First-principles data

According to Boltzmann equation in r2SCAN+U, rock-salt MnO [Fm-3m] (remark: without scattering by spins) has a κ_lat anisotropy ratio (max/min) at room temperature from BTE calculations using r2SCAN with a Hubbard U correction of 1.00, a lattice thermal conductivity along the least conductive direction at room temperature (BTE, r2SCAN+U) of 14.55 W/m-K and an isotropically averaged lattice contribution to the thermal conductivity at room temperature (DFT+U, r2SCAN functional) of 14.55 W/m-K. Experimentally, it has a thermal conductivity of 11.8 W/(m K) (manganosite, 298 K). At the Boltzmann equation in r2SCAN+U level, rhombohedral NiGeO3 [R-3, no. 148] (remark: without scattering by spins) shows a κ_lat anisotropy ratio (max/min) at room temperature from BTE calculations using r2SCAN with a Hubbard U correction of 1.13, a lattice thermal conductivity along the least conductive direction at room temperature (BTE, r2SCAN+U) of 16.77 W/m-K, an orientation-averaged phonon thermal conductivity at room temperature from r²SCAN+U Boltzmann transport calculations of 18.18 W/m-K and an average lattice thermal conductivity at room temperature for a grain size of 50 nm (r2SCAN+U) of 7.8 W/m-K. According to Boltzmann equation in r2SCAN+U, rhombohedral CrVO3 [R3c, no. 161] (remark: without scattering by spins) has a κ_lat anisotropy ratio (max/min) at room temperature from BTE calculations using r2SCAN with a Hubbard U correction of 1.10, a lattice thermal conductivity along the least conductive direction at room temperature (BTE, r2SCAN+U) of 28.06 W/m-K, an orientation-averaged phonon thermal conductivity at room temperature from r²SCAN+U Boltzmann transport calculations of 29.00 W/m-K and an average lattice thermal conductivity at room temperature for a grain size of 50 nm (r2SCAN+U) of 13.0 W/m-K. At the Boltzmann equation in r2SCAN+U level, monoclinic CrP2O7 [P21, no. 4] (remark: without scattering by spins) shows a κ_lat anisotropy ratio (max/min) at room temperature from BTE calculations using r2SCAN with a Hubbard U correction of 1.96, a lattice thermal conductivity along the least conductive direction at room temperature (BTE, r2SCAN+U) of 3.06 W/m-K and an isotropically averaged lattice contribution to the thermal conductivity at room temperature (DFT+U, r2SCAN functional) of 4.09 W/m-K. At the Boltzmann equation in r2SCAN+U level, Sr4Cu2O7 [P21/c] shows a κ_lat anisotropy ratio (max/min) at room temperature from BTE calculations using r2SCAN with a Hubbard U correction of 1.34, a lattice thermal conductivity along the least conductive direction at room temperature (BTE, r2SCAN+U) of 3.31 W/m-K, a r2SCAN+U average phonon linewidth-to-frequency ratio at room temperature of 2.9 % and an orientation-averaged phonon thermal conductivity at room temperature from r²SCAN+U Boltzmann transport calculations of 3.77 W/m-K. According to Boltzmann equation in r2SCAN+U, triclinic Na2Ni3O5 [P-1, no. 2] (remark: without scattering by spins) has a κ_lat anisotropy ratio (max/min) at room temperature from BTE calculations using r2SCAN with a Hubbard U correction of 1.63, a lattice thermal conductivity along the least conductive direction at room temperature (BTE, r2SCAN+U) of 7.21 W/m-K, an orientation-averaged phonon thermal conductivity at room temperature from r²SCAN+U Boltzmann transport calculations of 9.40 W/m-K and an average lattice thermal conductivity at room temperature for a grain size of 20 nm (r2SCAN+U) of 4.03 W/m-K. According to Boltzmann equation in r2SCAN+U, V3Si2O8 [Pc] (remark: without scattering by spins) has a κ_lat anisotropy ratio (max/min) at room temperature from BTE calculations using r2SCAN with a Hubbard U correction of 1.04, a lattice thermal conductivity along the least conductive direction at room temperature (BTE, r2SCAN+U) of 14.40 W/m-K and an orientation-averaged phonon thermal conductivity at room temperature from r²SCAN+U Boltzmann transport calculations of 14.64 W/m-K. At the Boltzmann equation in r2SCAN+U level, Fe2P2O7 [P21/c] (remark: without scattering by spins) shows a κ_lat anisotropy ratio (max/min) at room temperature from BTE calculations using r2SCAN with a Hubbard U correction of 1.33, a lattice thermal conductivity along the least conductive direction at room temperature (BTE, r2SCAN+U) of 2.62 W/m-K and an isotropically averaged lattice contribution to the thermal conductivity at room temperature (DFT+U, r2SCAN functional) of 2.94 W/m-K.